Compound; System; Method; Remark; Result
amorphous mixed oxide of indium, gallium and zinc in the atomic proportions 2:3:1; "O atom (bonded to 1 In, 1 Ga and 1 Zn; 3.52 Å from the defect) at an O vacancy holding one H (charge +1; as H on metal; the missing O was bonded to 2 In, 1 Ga and 1 Zn; nearest metals Ga at 1.8 Å, In at 2.1 Å, Zn at 2.5 Å, In at 2.5 Å and In at 3.6 Å)"; r²SCAN; "such values missed their lab check; a learned potential made the glass"; "¹⁷O NMR quadrupolar coupling parameter C_Q 5.38 MHz; quadrupolar asymmetry 0.64"
tetragonal (P42/nmc) HfO2; clamped to the polar phase's (111) plane at +1% biaxial strain, in its own lowest orientation; r²SCAN; not checked against measurements; "min(a_pc, b_pc, c_pc) 5.070 Å; second-longest pseudocubic lattice parameter 5.071 Å; longest pseudocubic lattice parameter 5.217 Å"
gaseous CF2=CFCH=CH2; name: 1,1,2-trifluoro-1,3-butadiene; binary-encounter-Bethe (BEB) theory on Hartree-Fock orbitals with an ωB97M-V threshold; not checked against measurements; "⟨σ_ion v⟩ for Maxwellian electrons at kT_e = 2 eV 2.1e-16 m³/s; ⟨σ_ion v⟩ for Maxwellian electrons at kT_e = 3 eV 1.5e-15 m³/s; ⟨σ_ion v⟩ for Maxwellian electrons at kT_e = 5 eV 9.4e-15 m³/s; ⟨σ_ion v⟩ for Maxwellian electrons at kT_e = 10 eV 5.3e-14 m³/s"
amorphous mixed oxide of indium, gallium and zinc in the atomic proportions 3:1:2; "O vacancy (charge +1; the missing O was bonded to 3 In; nearest metals In at 2.1 Å, In at 2.3 Å, In at 3.0 Å, Zn at 3.4 Å and Zn at 3.4 Å)"; HSE06 on r2SCAN geometries; "not checked against measurements; a learned potential made the glass; it may ionize in a larger cell; this form is never the stable one in HSE06"; "overall ESR hyperfine broadening from In, Ga and H nuclei (standard deviation σ) 479.5 mT; rms width of the whole ESR spectrum from In, Ga and H hyperfine coupling with the dominant nucleus omitted 52.5 mT; normalized participation ratio of the spin density (~170-atom cell) 0.031"